First-principles data

We ran RPBE//rev-vdW-DF2 on the reaction CH2CCH* + O* → CHCCH* + OH* on Ru(10-11) (remark: not checked against measurements) and found that its ΔE of reaction with adsorbates at infinite separation is 0.24 eV.

We ran rev-vdW-DF2 on CH2CH(CH)O* dissociation to CH2CH(C)O* + H* at the (111) surface of molybdenum (remark: not checked against measurements) and found that its ΔE of reaction with adsorbates at infinite separation is -0.73 eV.